Computed values

* As1 Ir1 Te1 (P213): r2SCAN+rVV10 E_f -0.5 eV/atom
* La2ReN3 (Immm): DFT (r2SCAN) E_f -1.2 eV/atom
* Cs1 Cu2 Nb1 Se4 (Ama2): r2SCAN+rVV10 E_f -0.9 eV/atom
* Suzuki phase Li6MgF8: DFT (r2SCAN) E_f -3.3 eV/atom
* Au2 Ge2 Y1 (I4/mmm): DFT (r2SCAN) E_f -0.5 eV/atom
* Cs1 F5 Pd2 (Imma): r2SCAN+rVV10 E_f -1.9 eV/atom
* Al2 As1 P1 (I-42d): r2SCANh E_f -0.7 eV/atom
* Cs4SnO4 (C2/c): DFT-PBE E_f -1.4 eV/atom
* TlSO3F (P21/m): rev-vdW-DF2 E_f -1.5 eV/atom
* Mg5(OH)10·18H2O (P1): r2SCAN+rVV10 E_f -1.3 eV/atom
* Ag1 I6 Nb1 (P-31c): r2SCAN+rVV10 E_f -0.4 eV/atom
* Ga1 Lu2 Ni2 (Immm): DFT (r2SCAN) E_f -0.6 eV/atom
* Mn1 Te5 Zn4 (I-4): r2SCAN+rVV10 E_f -0.5 eV/atom
* Li2Pd (P6/mmm): DFT (r2SCAN) E_f -0.3 eV/atom
* Cu1 O2 Zn1 (C2/m): DFT (r2SCAN) E_f -1.1 eV/atom
* Fe1 Mo1 O7 V1 (R3): DFT (r2SCAN) E_f -2.1 eV/atom
* Sr5Fe6O18 (R3m): DFT (r2SCAN) E_f -2.0 eV/atom
* Sr2FeO3I (I4mm): r2SCAN+U+rVV10 E_f -2.4 eV/atom
* CoO(OH) (Pmn21): DFT (r2SCAN) E_f -1.2 eV/atom
* Co1 F6 Zr1 (R-3m): r2SCAN+U E_f -3.4 eV/atom
* Si2O3(SO4) (P41212): hybrid DFT (HSE06) E_f -2.2 eV/atom
* La1 Mg2 Zn4 (P4/nmm): DFT (r2SCAN) E_f -0.3 eV/atom
* Fe3 Mn3 P4 Sc1 (P-6m2): DFT (r2SCAN) E_f -0.7 eV/atom
* Al1 Ga1 Li2 O4 (C2/m): DFT (r2SCAN) E_f -2.6 eV/atom